Computed values

Task: estimate the DFT (r2SCAN) result for Sr2BiPtO6 [C2/m].
Answer: largest spin moment within a sphere 0.40 μB

Task: estimate the r2SCAN+rVV10 result for Sn6SbSe3S2 [C2/m].
Answer: mean Bader basin volume (Sn) 23.4 Å³, mean Bader basin volume (Sb) 32.3 Å³, mean Bader basin volume (Se) 29.3 Å³ and mean Bader basin volume (S) 26.9 Å³

Q: What does r2SCAN+rVV10 give for C12H17N3O7 [P-1]?
A: The energy above hull is 173 meV/atom, the cohesive energy is 4.74 eV/atom and the density is 1.55 g/cm³.

Q: What does r2SCAN + spin-orbit coupling give for Cs2TiIBr5 [I4mm]?
A: The valence spin splitting is 0.00 meV and the conduction spin splitting is 0.00 meV.

Task: estimate the r2SCAN+rVV10 result for Ce2ScI6 [C2/m].
Answer: energy above hull 41 meV/atom, cohesive energy 3.85 eV/atom, density 5.17 g/cm³ and formation energy with spin-orbit coupling -1.426 eV/atom

Q: What does r2SCAN+rVV10 give for Cs2KThAt6 [P4/mmm]?
A: The volume is 55 Å³/atom.

Q: What does r2SCAN+rVV10 shifted to the HSE06 gap give for C13H20ClN3O2 [P-1]?
A: The refractive index at 589 nm (at 41° from b) is 1.54, the refractive index at 589 nm (at 54° from b) is 1.81 and the refractive index at 589 nm (at 38° from a) is 1.96.

Task: estimate the r2SCAN+rVV10 result for La3SnSb2 [Immm].
Answer: mean Bader charge (La) 1.52 e, mean Bader charge (Sn) -1.44 e and mean Bader charge (Sb) -1.57 e

Task: estimate the r2SCAN shifted to the HSE06 gap result for pyrochlore La2Ce2O7.
Answer: refractive index at long wavelengths 2.09, electronic permittivity 4.37, refractive index at 589 nm 2.15, Abbe number 25, onset of direct absorption at 1 per μm 4.19 eV and calculated onset above band gap 0.18 eV

Task: estimate the DFT (r2SCAN) result for Zr4C3 [C2/m].
Answer: resistivity times mean free path along worst axis 29.0 ×10⁻¹⁶ Ω m²

Q: What does r2SCAN+U give for MgNi2TeO6 [P21/c]?
A: The shear modulus is 87.1 GPa, the Young's modulus is 218 GPa, the Poisson ratio is 0.25, the density is 5.81 g/cm³, the hydrostatic bulk modulus is 140 GPa and the universal anisotropy index is 0.31.

Q: What does DFT (r2SCAN) give for Ta2Co3Zn2 [R-3m]?
A: The states at the Fermi level per eV per atom of its element (Ta 5d) is 0.38, the states at the Fermi level per eV per atom of its element (Co 3d) is 0.37 and the states at the Fermi level per eV per atom of its element (Zn 3d) is 0.010.

Q: What does DFT (r2SCAN) give for Ba3MgIrO6 [R-3c]?
A: The net magnetic moment is 0.1 μB/atom.

Q: What does DFT (r2SCAN) give for Zr2IrCu [Fm-3m]?
A: The electrons per atom (filled shells, Zr 4d) is 3.1, the band centre from the Fermi level (filled shells, Zr 4d) is -2.76 eV, the electrons per atom (filled shells, Ir 5d) is 7.9, the band centre from the Fermi level (filled shells, Ir 5d) is -3.51 eV, the electrons per atom (filled shells, Cu 3d) is 9.7 and the band centre from the Fermi level (filled shells, Cu 3d) is -3.41 eV.

Task: estimate the DFT (r2SCAN) result for La8RuCu2 [C2/m].
Answer: absorption of a small sphere in water (400 to 700 nm) 17 μm²/μm³ and absorption of a small sphere in water (700 to 1350 nm) 4.0 μm²/μm³

Task: estimate the DFT (r2SCAN) result for Pd5Te [C2/m].
Answer: nearest neighbours (Pd–Te) 2.59 Å

Task: estimate the r2SCAN+U result for Zn3Fe2(SeO3)6 [P21/c].
Answer: electrons per atom (filled shells, O 2p) 5.0 and band centre from the valence band top (filled shells, O 2p) -2.94 eV

Task: estimate the DFT (r2SCAN) result for Mg3ZnIn3 [Cmmm].
Answer: field gradient Vzz (Zn) 1.96 ×10²¹ V/m², field gradient's asymmetry (Zn) 0.40, quadrupole coupling size (Zn) 5.78 MHz and highest NQR line (Zn) 1.68 MHz

Q: What does r2SCAN+rVV10 shifted to the HSE06 gap give for RbCuPtCl6 [P312]?
A: The refractive index at 589 nm (across c) is 2.02 and the refractive index at 589 nm (along c) is 1.89.

Task: estimate the DFT (r2SCAN) result for Sr4Ni3C5 [C2/m].
Answer: volume 18 Å³/atom

Q: What does DFT (r2SCAN) give for Cu5ZnAl2 [I41/amd]?
A: The states at the Fermi level is 0.21 per eV per atom.

Task: estimate the DFT (r2SCAN) result for Ca3(SeO4)(TeO3)2 [P21].
Answer: hole mass (along b) 3.5 m_e, hole mass (at 5° from the normal to the ab plane) 9.5 m_e and hole mass (at 5° from a) 30 m_e

Task: estimate the r2SCAN+U result for Ca3Mn2Ir2O12 [P1].
Answer: mean Bader basin volume (Ca) 10.8 Å³, mean Bader basin volume (Mn) 7.1 Å³, mean Bader basin volume (Ir) 11.0 Å³ and mean Bader basin volume (O) 12.1 Å³

Task: estimate the hybrid DFT (HSE06) result for LiSr2InBr6 [R3].
Answer: calculated band gap 4.0 eV